Calculated properties

HSE06-D3(BJ)//r2SCAN+rVV10 with a ωB97M-V cluster correction gives the reaction AsH3(g) + H* → AsH2* + H2(g) (exchange with a surface group; the two bonds swap partners) at a surface Ge atom on H-covered Ge(111) (1.25 nm² cell) (remark: not checked against measurements) a ΔE<sub>ads</sub> before reaction (negative if bound) of -0.21 eV, an energy of reaction between isolated reactants and isolated products of -0.55 eV, a ΔE<sub>rxn</sub> from the separated reactants to the adsorbed products, prior to desorption of -0.60 eV and a desorption energy of the gaseous product of 0.04 eV.

RPBE//r2SCAN+rVV10 gives the etch step (*Si)GeH3 + HF(g) → *SiH + GeH3F(g) (HF breaking the last Ge-Si back bond) on Si(111) whose top-layer Si atoms each carry one H (1.15 nm² cell) (remark: not checked against measurements) an adsorption energy of the reactant in the initial state, negative when bound of 0.01 eV, an E<sub>rxn</sub>, isolated reactants to isolated products of -0.22 eV, a ΔE<sub>rxn</sub> (separated reactants → adsorbed products, before desorption) of -0.16 eV and a product desorption energy of -0.06 eV.

r2SCAN+rVV10 gives the etch step (*Ge)SiF3 + H(g) → *Ge• + SiHF3(g) (H• breaking the last Si-Ge back bond, from the Si side; once the site has reacted with 2 F2) on Si<sub>0.5</sub>Ge<sub>0.5</sub>(100) (2×1) reconstruction with one F on each atom of the dimers (at a site where one Si atom starts bonded to F at 1.56, F at 1.59, F at 1.59, Ge at 2.36 Å, 1.22 nm² cell) (remark: not checked against measurements; one random arrangement of the alloy) an adsorption energy of the reactant in the initial state, negative when bound of -0.06 eV and an E<sub>rxn</sub>, isolated reactants to isolated products of -1.56 eV.

RPBE//r2SCAN+rVV10 predicts that the ligand transfer F* + Al(C2H5)3 → C2H5* + AlF(C2H5)2, which hands C2H5 to a top Zn atom (originally bonded to 4 F and 1 O) on fluorinated wurtzite ZnO(10-10), with 11.9 F per nm² (1.34 nm² cell) (remark: not checked against measurements; a structure isn't fully relaxed; its electronic state is in doubt; the surface is metastable, as it has a lower form) has an adsorption energy of the reactant in the initial state, negative when bound of 0.17 eV.

HSE06-D3(BJ)//r2SCAN+rVV10 predicts that the reaction O-Zr(C5H5)(NMe2)2* + H2O → O-Zr(C5H5)(NMe2)(OH)* + HNMe2 (co-reactant's ligand exchange; following O-H* + ZrCp(NMe2)3 → O-Zr(C5H5)(NMe2)2* + HNMe2; the grafted Zr is bonded to one O of the surface) on α-cristobalite SiO<sub>2</sub>(101) surface with a single-silanol density of 4.9 nm⁻² (1.63 nm² cell) (remark: not checked against measurements) has a ΔE<sub>ads</sub> before reaction (negative if bound) of -0.69 eV, an energy of reaction between isolated reactants and isolated products of -0.62 eV, a ΔE<sub>rxn</sub> from the separated reactants to the adsorbed products, prior to desorption of -0.90 eV and a desorption energy of the gaseous product of 0.28 eV.

rev-vdW-DF2//r2SCAN+rVV10 predicts that the etch step *NH + HBr(g) → Br (on 1 Si) + *NH-H (HBr splitting its H-Br bond; once the site has reacted with 1 HBr) on β-Si<sub>3</sub>N<sub>4</sub>(10-10) surface without terminating groups (1.32 nm² cell) (remark: not checked against measurements) has an energy of adsorption before reaction (negative = favourable) of -0.47 eV.

RPBE//r2SCAN+rVV10 predicts that the reaction AsH3(g) → AsH2* + H* (dissociative adsorption; AsH2 goes to the Si atom and H to the Sn atom) at the two atoms of one dimer (bare Si and bare Sn) on clean Si(001)-2×1 (2.36 nm² cell) (remark: not checked against measurements) has a ΔE<sub>ads</sub> before reaction (negative if bound) of -0.51 eV and a reaction energy relative to the separated reactants of -1.00 eV.

rev-vdW-DF2//r2SCAN+rVV10 gives the reaction SiH3(g) + H* → SiH4(g) (abstraction by a radical) at a surface C atom on 4H-SiC(000-1) covered by adsorbed hydrogen (0.98 nm² cell) (remark: not checked against measurements) a pre-reaction adsorption energy (negative = energetically favorable) of -0.20 eV, an E(separated products) − E(separated reactants) of 0.41 eV, an energy of the adsorbed products relative to the separated reactants, prior to desorption of 0.24 eV and a desorption energy of the gas-phase product of 0.17 eV.